Simulation summary

crystal, case, theory, remark, E_F − E_C [eV]
In2O3 (Ia-3) with Hf on 3.12% of the In sites (9.5×10²⁰ cm⁻³), "periodic array of neutral dopants, site beside 6 O, at the undoped r2SCAN lattice, site symmetry 2, no spin-orbit coupling", r²SCAN, "not checked against measurements; another form is close in energy, and other methods may prefer it", 1.172